trigonal Al<sub>2</sub>NbTi<sub>3</sub> (P-3m1, no. 164); r²SCAN+SOC; volume 16.6 Å³ per atom
rhombohedral Al<sub>2</sub>Bi<sub>2</sub>BaO<sub>7</sub> (R32, no. 155), (0001) biaxial strain, ε = -0.75%; DFT (r2SCAN) (remark: without LO-TO splitting); highest zone-center phonon 934 cm⁻¹
tetragonal Ga<sub>2</sub>YLa (P4/mmm, no. 123); hybrid DFT (HSE06); bulk modulus 62 GPa
GaInP2 (C2/m); DFT (r2SCAN); highest zone-centre vibration of the computed cell 462.9 cm⁻¹
rhombohedral In<sub>5</sub>NP<sub>2</sub>As<sub>2</sub> (R3m, no. 160); MACE-MPA-0 (machine-learned potential); bulk modulus 66 GPa
monoclinic AgBO<sub>2</sub> (C2/m, no. 12); DFT (PBEsol); lowest optical phonon at the zone centre (negative if imaginary) 91.50 cm⁻¹; mean electronic relative permittivity 3.817; long-wavelength refractive index (mean over directions) 1.954
EuMnSbF (Pmmn), at 4.5 GPa; DFT (PBEsol); lowest optical phonon at the zone centre (negative if imaginary) 59.48 cm⁻¹
Pd2Cu2InSn (I4mm), +0.8% biaxial strain in the (110) plane; hybrid DFT (HSE06); theoretical band gap 0.00 eV